[B2GP-PLYP-D3(BJ)//ωB97X-D3(BJ)] gaseous Sn(allyl)⁻, triplet, rearranged, anion of: (allyl)tin: electronic energy of the singlet relative to the triplet = 0.19 eV
[B2GP-PLYP-D3(BJ)//ωB97X-D3(BJ)] gaseous NiH⁻, triplet, anion of: nickel monohydride (remark: the singlet is spin-contaminated, so the true gap is probably about twice this; a ground state's spin is unsure): electronic energy of the singlet relative to the triplet = -0.58 eV
[PBE0-D3(BJ)//ωB97X-D3(BJ)] gaseous MoEtCl4⁻, triplet, anion of: tetrachloro(ethyl)molybdenum (remark: the singlet is spin-contaminated, so the true gap is probably about twice this): electronic energy of the singlet relative to the triplet = 0.37 eV
[r2SCAN-D4//ωB97X-D3(BJ)] gaseous MoO(NMe2)⁻, triplet, anion of: (dimethylamido)oxomolybdenum (remark: the singlet is spin-contaminated, so the true gap is probably about twice this): electronic energy of the singlet relative to the triplet = 0.13 eV
[ωB97M-V//ωB97X-D3(BJ)] gaseous ReOF, name: fluorooxorhenium (remark: the singlet is spin-contaminated, so the true gap is probably about twice this): electronic energy of the singlet relative to the triplet = 0.39 eV
[B2GP-PLYP-D3(BJ)//ωB97X-D3(BJ)] gaseous HfF(NH3)⁻, triplet, anion of: amminefluorohafnium (remark: the singlet is spin-contaminated, so the true gap is probably about twice this; a ground state's spin is unsure; more diffuse functions might bind the anion more): electronic energy of the singlet relative to the triplet = 0.03 eV
[PBE0-D3(BJ)//ωB97X-D3(BJ)] gaseous Bi(SH), name: (sulfanyl)bismuth (remark: the singlet is spin-contaminated, so the true gap is probably about twice this): electronic energy of the singlet relative to the triplet = 0.25 eV
[r2SCAN-D4//ωB97X-D3(BJ)] gaseous RuCl2(CO), name: carbonyldichlororuthenium (remark: the singlet is spin-contaminated, so the true gap may differ much): electronic energy of the singlet relative to the triplet = 0.17 eV
[ωB97M-V//ωB97X-D3(BJ)] gaseous MoHF4⁻, triplet, anion of: tetrafluorohydridomolybdenum (remark: the singlet is spin-contaminated, so the true gap is probably about twice this): electronic energy of the singlet relative to the triplet = 0.39 eV
[r2SCAN-D4//ωB97X-D3(BJ)] gaseous SeO, name: selenium monoxide (remark: the singlet is spin-contaminated, so the true gap is probably about twice this): electronic energy of the singlet relative to the triplet = 0.34 eV
[ωB97M-V//ωB97X-D3(BJ)] gaseous ZrClBr2⁻, triplet, anion of: dibromochlorozirconium (remark: the singlet is spin-contaminated, so the true gap may differ much; a ground state's spin is unsure): electronic energy of the singlet relative to the triplet = 0.00 eV
[B2GP-PLYP-D3(BJ)//ωB97X-D3(BJ)] gaseous Te(SH)⁺, triplet, cation of: (sulfanyl)tellurium (remark: the singlet is spin-contaminated, so the true gap may differ much; a ground state's spin is unsure): electronic energy of the singlet relative to the triplet = 0.16 eV
[B2GP-PLYP-D3(BJ)//ωB97X-D3(BJ)] gaseous RuF(CO)⁺, triplet, cation of: carbonylfluororuthenium (remark: the singlet is spin-contaminated, so the true gap is probably about twice this; a ground state's spin is unsure): electronic energy of the singlet relative to the triplet = 0.40 eV
[r2SCAN-D4//ωB97X-D3(BJ)] gaseous W(OH)3⁻, triplet, anion of: trihydroxotungsten (remark: the singlet is spin-contaminated, so the true gap is probably about twice this): electronic energy of the singlet relative to the triplet = 0.38 eV
[ωB97M-V//ωB97X-D3(BJ)] gaseous Nb(NMe2)2⁺, triplet, cation of: bis(dimethylamido)niobium (remark: the singlet is spin-contaminated, so the true gap is probably about twice this): electronic energy of the singlet relative to the triplet = 0.23 eV
[r2SCAN-D4//ωB97X-D3(BJ)] gaseous Mo(NtBu)Me⁺, triplet, cation of: (tert-butylimido)(methyl)molybdenum (remark: the singlet is spin-contaminated, so the true gap is probably about twice this): electronic energy of the singlet relative to the triplet = 0.32 eV